First-principles data

According to r2SCAN meta-GGA, NaNi12Zn2In25 (P2) has a density ρ of 8.12 g/cc, a decomposition energy ΔEd (compound minus competing phases) of 54 meV/atom, a cohesion energy of 3.14 eV atom⁻¹ and a Fermi-level density of states of 0.37 per eV per atom.
According to r2SCAN meta-GGA, ScHf3N4 (Cmmm) has a density ρ of 11.48 g/cc, a decomposition energy ΔEd (compound minus competing phases) of 8 meV/atom, a cohesion energy of 7.29 eV atom⁻¹ and a Fermi-level density of states of 0.27 per eV per atom.
At the r2SCAN+D4 level, Bi20Se3 (P-3m1) shows a density ρ of 9.11 g/cc, a decomposition energy ΔEd (compound minus competing phases) of 16 meV/atom and a Fermi-level density of states of 0.13 per eV per atom.
According to r2SCAN meta-GGA, AcSi (Cmcm) has a density ρ of 7.32 g/cc, a decomposition energy ΔEd (compound minus competing phases) of 7 meV/atom, a cohesion energy of 4.75 eV atom⁻¹ and a Fermi-level density of states of 0.49 per eV per atom.
According to r2SCAN meta-GGA, AlSi3C3N (Pmn21) has a density ρ of 3.23 g/cc, a decomposition energy ΔEd (compound minus competing phases) of 20 meV/atom and a cohesion energy of 6.27 eV atom⁻¹.
At the r2SCAN meta-GGA level, Os2GeSi (P21) shows a density ρ of 14.15 g/cc, a decomposition energy ΔEd (compound minus competing phases) of 98 meV/atom and a cohesion energy of 6.31 eV atom⁻¹.
At the r2SCAN+rVV10 level, Hg4Cd30Te (P3) shows a density ρ of 8.99 g/cc, a decomposition energy ΔEd (compound minus competing phases) of 31 meV/atom, a cohesion energy of 1.30 eV atom⁻¹ and a Fermi-level density of states of 0.23 per eV per atom.
According to r2SCAN meta-GGA, CsSc2ThTe2 (Amm2) has a density ρ of 6.24 g/cc, a decomposition energy ΔEd (compound minus competing phases) of 94 meV/atom, a cohesion energy of 4.12 eV atom⁻¹ and a Fermi-level density of states of 0.77 per eV per atom.
At the vdW-DF-cx level, Sc4O4(OH)2S (R-3m) shows a density ρ of 3.59 g/cc and a decomposition energy ΔEd (compound minus competing phases) of 48 meV/atom.
According to r2SCAN meta-GGA, KNaBa4Ir2O12 (P-1) has a density ρ of 6.48 g/cc, a decomposition energy ΔEd (compound minus competing phases) of 18 meV/atom and a cohesion energy of 4.85 eV atom⁻¹.
According to r2SCAN meta-GGA, CoNi3Ge4 (Pmn21) has a density ρ of 8.30 g/cc, a cohesion energy of 4.50 eV atom⁻¹ and a Fermi-level density of states of 0.319 per eV per atom.
At the r2SCAN meta-GGA level, Li2ZnS2 (P42/nmc) shows a density ρ of 2.78 g/cc, a decomposition energy ΔEd (compound minus competing phases) of 90 meV/atom and a cohesion energy of 3.31 eV atom⁻¹.
At the r2SCAN meta-GGA level, Li3MnAu4Sn4 (P-43m) shows a density ρ of 8.76 g/cc, a decomposition energy ΔEd (compound minus competing phases) of 18 meV/atom, a cohesion energy of 3.24 eV atom⁻¹ and a Fermi-level density of states of 0.39 per eV per atom.
At the r2SCAN meta-GGA level, K3PtO4 (C2/m) shows a density ρ of 4.01 g/cc, a decomposition energy ΔEd (compound minus competing phases) of 77 meV/atom and a cohesion energy of 3.61 eV atom⁻¹.
According to r2SCAN meta-GGA, niobium pentoxide (Nb2O5) (I-4) has a density ρ of 4.59 g/cc, a decomposition energy ΔEd (compound minus competing phases) of 6 meV/atom and a cohesion energy of 6.75 eV atom⁻¹. In experiments on Nb2O5 (phase not stated), the density is 4.47 g/cm³ and the cohesive energy is 6.79 eV per atom.
According to r2SCAN meta-GGA, double perovskite Sr2AlSbO6 has a density ρ of 5.94 g/cc and a cohesion energy of 5.46 eV atom⁻¹.
According to r2SCAN meta-GGA, Li4TaN3 (Ibca) has a density ρ of 5.00 g/cc and a cohesion energy of 4.63 eV atom⁻¹.
At the r2SCAN+rVV10 level, K4(HNO3)3(NO3)4 (P1) shows a density ρ of 2.12 g/cc, a decomposition energy ΔEd (compound minus competing phases) of 25 meV/atom and a cohesion energy of 3.80 eV atom⁻¹.
At the r2SCAN meta-GGA level, La2GeSi (P21/m) shows a density ρ of 5.94 g/cc, a decomposition energy ΔEd (compound minus competing phases) of 30 meV/atom and a cohesion energy of 4.96 eV atom⁻¹.
At the r2SCAN+rVV10 level, GaAl5Sb6 (P31m) shows a density ρ of 4.45 g/cc, a decomposition energy ΔEd (compound minus competing phases) of 10 meV/atom and a cohesion energy of 3.43 eV atom⁻¹.
According to r2SCAN meta-GGA, sodium germanate (Na2GeO3) (Cmc21) has a density ρ of 3.37 g/cc, a decomposition energy ΔEd (compound minus competing phases) of -57 meV/atom and a cohesion energy of 4.36 eV atom⁻¹. Experimentally, it has a density of 3.31 g/cm³ (295 K).
According to r2SCAN meta-GGA, Ba31O30(OH)Br (I4mm) has a density ρ of 5.83 g/cc, a decomposition energy ΔEd (compound minus competing phases) of 30 meV/atom and a cohesion energy of 5.12 eV atom⁻¹.
At the r2SCAN+rVV10 level, Ba2CuScO3Te (P4/nmm) shows a density ρ of 6.16 g/cc and a cohesion energy of 5.62 eV atom⁻¹.
According to r2SCAN+rVV10, Pd3Pb3Bi4 (Cmcm) has a density ρ of 11.31 g/cc, a decomposition energy ΔEd (compound minus competing phases) of 26 meV/atom, a cohesion energy of 3.46 eV atom⁻¹ and a Fermi-level density of states of 0.36 per eV per atom.